First-principles data

Hf<sub>2</sub>ZrTiO<sub>8</sub> (Pm), under uniaxial strain of +1% in the [001] direction by r²SCAN -> mean electron mass 1.44 electron masses
ZnAl2B6 (P6/mmm) by GGA-PBEsol -> lowest optical phonon at the zone centre (negative if imaginary) 159.5 cm⁻¹
ScBr<sub>2</sub>I (C2/m), -2.4% equibiaxial strain in (001) by rev-vdW-DF2 -> hole mass (harmonic mean over directions) 0.698 m_e, energy relative to the unstrained cell 6.148 meV/atom, mean in-plane stress, positive in tension -1.229 GPa
orthorhombic SrMoO<sub>3</sub>, +1.5% strain along [001], no Poisson relaxation by LDA (remark: doubtful) -> density of states within about 0.2 eV of the Fermi level 0.394 states/eV per atom
Be2Zn3S3Te2 (R3m), +5.4% shear strain between [0001] and [1-100] by r²SCAN -> mean electron mass 0.24 electron masses
Cr<sub>2</sub>AlN (P6<sub>3</sub>/mmc) by r²SCAN -> net moment 1.13 μB per atom
Al<sub>3</sub>Ga<sub>3</sub>Sb<sub>4</sub>As<sub>2</sub> (P3m1) by PET-OMat-S (machine-learned potential) (remark: without LO-TO splitting) -> top optical phonon 343 cm⁻¹
Ga2Te3 (I41md) by PET-MAD-S 1.6+D3(BJ) (machine-learned potential) -> volume 34.2 Å³ per atom